C (space group Fd-3m), Be on C's site next to a vacancy of C, net spin 2 μB at charge -2 and 1 μB at charge -3 | HISS (remark: an unsure charge correction; such barriers missed their lab check, and real ones can be far lower) | Marcus capture barrier (electron capture at charge -2) 0.21 eV
the aqueous cleavage of the Ga-As bond of Ga(OH)2(H2O)-AsH2 (a cluster model of GaAs) by water, 1 further explicit water, in pure water, hydrolysis | ωB97M-V/C-PCM//B3LYP-D4 (remark: this method missed its lab check; includes the metal's uptake of water; the metal may hold too few waters) | Gibbs energy of the second transition state relative to the separated reactants (Ga-O forms and Ga-As breaks, 25 °C) 56.6 kJ/mol
the gas-phase protolysis GeHF3 + HF → GeF4 + H2 | CCSD(T)//ωB97X-D3(BJ) | reaction enthalpy at 298 K -34.4 kJ/mol
amorphous In-Zn-O with In:Zn = 1:5, O atom (bonded to 4 Zn at 1.94 to 2.00 Å) (the 2nd highest in coupling of 3 such), non-defective cell, melt-quench realization 3 | HSE06 on r2SCAN geometries (remark: such values missed their lab check; a learned potential made the glass; the sign means little, as η is near 1) | quadrupole coupling C_Q of ¹⁷O 1.58 MHz